First-principles data

We ran r²SCAN on neutral Zn on the Ag site (Zn_Ag) in Al2Zn3Ag2 (C2/m, no. 12) (supercell size: 28 atoms) and found that its DOS near EF (about ±0.4 eV) is 0.303 states/eV per atom.
When a Cl substitutional on S (Cl_S) (site 2 of 3) in V2S3 (P-1, no. 2) (substituted fraction x = 1/18) is calculated with r²SCAN (remark: doubtful), the substitutional energy is -0.6 eV.
We ran r2SCAN+D3(BJ)-ATM on CrB-type ScSi and found that its DOS near EF (about ±0.2 eV) is 0.478 states/eV per atom and its mean Fermi velocity ⟨vF⟩ is 4.654 10⁵ m/s.
We ran TM on an Al substitutional on Sn (Al_Sn) (4-fold site) in SnS (Amm2, no. 38) (with 4.17% aluminum) and found that its DOS near EF (about ±0.4 eV) is 0.127 states/eV per atom.
When a S substitutional on Se (S_Se) (site 4 of 6) in BiSb3Se6 (P2_1/m, no. 11) (substituted fraction x = 1/24) is calculated with PET-OMAD-S (machine-learned potential), the substitutional energy is 0.0 eV.
We ran r²SCAN on AlCr3Zn2Se8 (R-3m, no. 166) and found that its mean atomic volume is 21 Å³/atom.
We ran PBEsol on chalcopyrite CdSiAs2 and found that its directionally averaged hole effective mass (harmonic mean) is 0.103 m_e, its arithmetic mean of the Voigt and Reuss shear moduli is 32.22 GPa, its polycrystalline Young's modulus (Hill) is 83.39 GPa, its C11 is 100.6 GPa, its C12 is 50.95 GPa and its C13 is 54.45 GPa.
We ran PBEsol on a neutral Ir vacancy (V_Ir) (next to 12 Ir) in PtIr3 (P4/mmm, no. 123) (Ir-rich environment, 48 atoms per supercell) and found that its formation enthalpy is 1.9 eV.